With r²SCAN, we obtain for an O atom (bonded to 2 In and 1 Zn; 2.68 Å from the defect) at an O vacancy holding two H (charge +2; as one H on metal and a hydroxyl; the missing O was bonded to 2 In and 2 Zn; nearest metals Zn at 1.9 Å, In at 2.1 Å, Zn at 2.6 Å, In at 3.0 Å and In at 3.6 Å) in In-Zn-O in the amorphous phase (In:Zn at. ratio 1:1) (remark: such values missed their lab check; a learned potential made the glass) a quadrupole coupling C_Q of ¹⁷O of 2.40 MHz and a field-gradient asymmetry η of 0.41.

With r²SCAN, we obtain for an O atom (bonded to 1 In and 3 Zn; 3.32 Å from the defect) at an O vacancy with one H 4.8 Å away (charge -1; as H on metal; the missing O was bonded to 1 In and 2 Zn; the metals nearest to the vacant site are In at 1.4 Å, Zn at 2.0 Å, Zn at 2.5 Å, Zn at 3.1 Å and Zn at 3.3 Å) in amorphous In-Ga-Zn oxide (In:Ga:Zn = 1:1:2) (remark: such values missed their lab check; a learned potential made the glass; metals trap two of the electrons, and in HSE06 such forms are almost never as stable as charge +1; the sign means little, as η is near 1) a quadrupole coupling C_Q of ¹⁷O of 2.40 MHz and a field-gradient asymmetry η of 0.94.